| compound | case | functional | remark | result |
|---|---|---|---|---|
| freestanding (0001)-oriented α-Al2O3 (corundum structure, R-3c) film 7 cation layers thick | indexed on a 4.8 × 4.8 × 13.0 Å cell, 2×2 cell, bare, doped with 1 Sc for Al per 78 Å² cell, dopants in the outermost cation layer | r²SCAN+rVV10 | not checked against measurements | solution energy (taking up bixbyite Sc2O3 and giving off corundum) 0.438 eV per Sc; Δ(E_vac,near − E_vac,far) on doping (faces near to and far from the dopants) -0.92 eV |
| free-standing wz-GaN(10-10) (bulk space group P6_3mc, thickness of 6 cation layers) | 2×1 cell, bare, doped with 1 Sc for Ga per 33 Å² cell, dopants in the second cation layer | one-shot HSE06 on r²SCAN+rVV10 orbitals and geometries | not checked against measurements | solution energy (taking up rock-salt ScN and giving off wurtzite GaN) 0.977 eV per Sc |
| isolated slab of 6 cation layers cut parallel to the (100) plane of β-Ga2O3 (space group C2/m) | indexed on a 12.2 × 3.0 × 5.8 Å cell, 2×1 cell, bare, doped with 1 Sc for Ga per 35 Å² cell, dopants in the second cation layer | r²SCAN+rVV10 | not checked against measurements | solution energy (taking up bixbyite Sc2O3 and giving off β-Ga2O3) 0.276 eV per Sc; Δ(E_vac,near − E_vac,far) on doping (faces near to and far from the dopants) -0.17 eV |
| a free-standing (-111) film of 6 cation layers cut from monoclinic (P21/c) HfO2 | bare, doped with 2 Sc for Hf and 1 O vacancy per 44 Å² cell, dopants in the second cation layer | one-shot HSE06 on r²SCAN+rVV10 orbitals and geometries | not checked against measurements; includes a move of the O vacancy to the surface | solution energy of Sc taking up bixbyite Sc2O3 and giving off monoclinic HfO2 0.441 eV per Sc |